First-principles data

- ZrPtSi2 (Pmma, #51): r²SCAN volume 17 Å³/atom
- MnPd4 (I4/mmm, #139): PET-OMat-S (machine-learned potential) elastic constant C44 77.68 GPa, Poisson's ratio (Hill average) 0.268, longitudinal speed of sound in a polycrystal 3.773 km/s, transverse speed of sound in a polycrystal 2.125 km/s, elastic Debye temperature 284.8 K
- CSi7 (P-4m2, #115): SevenNet-0 (machine-learned potential) bulk modulus 99 GPa
- MnPd2Sb (P4/mmm, #123), spins ferromagnetic: GGA-PBE bulk modulus 116 GPa
- NbMo3N4 (P-6m2, #187): r²SCAN density of states at the Fermi level 0.314 states/eV per atom
- HfSeTe (P3m1, #156), +1% uniaxial strain along [11-20]: PBE+D3(BJ) lattice constant a 3.788 Å, lattice constant c 19.11 Å, density 8.032 g/cm³, mean distance to the nearest neighbour 2.755 Å, shortest distance from Hf to its first shell of neighbours 2.657 Å, longest distance from Hf to its first shell of neighbours 2.882 Å
- GeSi4C5 (R3m), on the lattice of SnSi4C5: GFN1-xTB (tight binding) calculated smallest direct gap 2.821 eV
- ordered ZnS0.5Se0.5 (P3m1, #156), -3% biaxial strain in the (0001) plane: PET-OMat-S (machine-learned potential) volume 21 Å³/atom
- ordered InSb0.75P0.25 (P-43m, #215), -1.5% uniaxial strain along [110]: LDA (remark: without LO-TO splitting) top optical phonon 286 cm-1
- Y6ScAlN8 (C2/m): r²SCAN hole mass (harmonic mean over directions) 0.402 m_e
- MgGeP2 (I-42d, #122): GGA-PBE density 2.925 g/cm³, mean distance to the nearest neighbour 2.405 Å, lattice constant a 5.798 Å, lattice constant c 10.73 Å, mean distance from the Mg site to its 4 nearest neighbours 2.551 Å; vs experiment: MgGeP2 (sphalerite, F-43m): density = 2.92 g/cm³ (298 K, X-ray)
- ordered LuTa0.5Nb0.5O4 (P2, #3), -2.25% uniaxial strain along [100]: MACE-MPA-0+D3(BJ) (machine-learned potential) volume 12 Å³/atom